Al3 Au7 [P63mc], neutral vacancy on the gold sublattice (7-fold site), supercell size: 40 atoms, chemical potential limit: Al-rich; PET-MAD-S 1.6 (machine-learned potential); E_form: 0.33 eV
Ca1 O2 Sr1 [P4/mmm], fluorine substitutional on oxygen (next to 2 Ca and 4 Sr), 1 of 16 replaced; r²SCAN+D3(BJ)-ATM (remark: doubtful: the moment doesn't fit the electron count, so bands are partly filled on this k-mesh); total spin moment per cell: 0.766 μ_B; largest local magnetic moment (spin contribution): 0.030 μ_B
NbWS4 [R3m], neutral Nb-on-W antisite (site 1 of 2), 36-atom cell, from the pure elements; r²SCAN+D3(BJ); E_form: -0.98 eV
Ag1 Cu2 Mn1 Se4 [I-42m], platinum substitutional on manganese, 1 of 4 replaced; PBEsol+DMFT; largest local d moment surviving at long times in the paramagnet: 3.867 μ_B; maximum instantaneous local moment of a d shell: 4.013 μ_B
Cu5In [Cmmm]; EV93; calculated energy band gap: 0.00 eV
P1 Sc1 Ti1 [P4/nmm], neutral titanium-on-phosphorus antisite, 48-atom supercell, elemental reference states; r²SCAN+D3(BJ); E_form: 6.07 eV
Co3 Ir1 Ni2 [P3m1]; HSE06 (remark: doubtful: the run may have ended in a false, metastable or unconverged electronic or spin state); largest local magnetic moment (spin contribution): 2.182 μ_B
Au1 Co2 Zr2 [P4/mbm], (1 0 1) face, film 10.3 angstroms in thickness; r2SCAN; calculated energy band gap: 0.00 eV
Al2 Ba1 Pt1 [R3m]; SevenNet-0 (machine-learned potential); C44: 14.49 GPa; Poisson's ratio (Hill): 0.323; speed of sound (longitudinal, polycrystalline): 3.834 km s⁻¹; transverse acoustic velocity vT in polycrystalline form: 1.960 km s⁻¹; Debye characteristic temperature from elastic data: 221.7 K
Ag1 Ga1 Ge1 Se4 [I-4], neutral vacancy on the silver sublattice, 56-atom supercell, elemental reference states; PET-OMat-S (machine-learned potential); E_form: 0.62 eV
Al2 Ga1 P2 Sb1 [I-4m2], indium substitutional on gallium, 1 of 5 replaced; r²SCAN+D3(BJ); calculated largest eigenvalue gap in the neighborhood of the Fermi level: 1.298 eV; calculated electronic gap between occupied and empty levels: 1.298 eV
Se3 Y2 [R-3c]; PBEsol; harmonic mean of the directional hole effective masses: 0.414 m_0; modulus of rigidity (Hill average): 20.04 GPa; Young's modulus (Voigt–Reuss–Hill average): 54.46 GPa; C11: 89.41 GPa; C12: 56.78 GPa; C13: 50.19 GPa